| formula | space group | system | functional | remark | result |
|---|---|---|---|---|---|
| InBO2 | Cmc21, no. 36 | - | DFT-HSE06 | - | calculated E_g 1.76 eV |
| Hg2Hf2O | P-3m1, no. 164 | - | DFT-r2SCAN | - | volume per atom 17.7 Å³/atom |
| (10-11)-oriented beta-Sn5Ti6 surface | - | - | RPBE | relaxed again to a volume 10% larger than its try's | DFT-RPBE adsorption energy E_ads of Cl -2.29 eV; OH adsorption energy (RPBE) -1.87 eV; DFT-RPBE adsorption energy of atomic chlorine minus that of OH -0.41 eV |
| CdGa2S4 (cadmium thiogallate) | P-42m, no. 111 | (100) slab | HSE06, with the vacuum from r2SCAN+rVV10 | - | ionization energy (HSE06) 7.97 eV; E_vac − E_CBM (HSE06, most stable face) 4.97 eV |